Computed values

Formula & Space group & Case & Method & Result \\
\hline
Dy2O3 & Ia-3 & Au on Dy's site, on the 24d site with 6 O neighbours at a mean 2.28 Å & r2SCAN meta-GGA & nearest-neighbour Au–O distance, charge state +1 2.03 Å; distance of the Au atom from the lattice site, charge +1 0.11 Å; nearest-neighbour Au–O distance, charge state -2 2.03 Å; distance of the Au atom from the lattice site, charge -2 1.19 Å; nearest-neighbour Au–O distance, charge state -4 2.48 Å; distance of the Au atom from the lattice site, charge -4 1.29 Å \\
ζ-Nb$_{2}$O$_{5}$ & - & Au$_\text{Nb}$ defect & HSE06 hybrid DFT & nearest-neighbour Au–O distance, charge state +4 1.90 Å; distance of the Au atom from the lattice site, charge +4 0.39 Å; nearest-neighbour Au–O distance, charge state +3 1.94 Å; distance of the Au atom from the lattice site, charge +3 0.33 Å; nearest-neighbour Au–O distance, charge state +2 1.96 Å; distance of the Au atom from the lattice site, charge +2 0.27 Å \\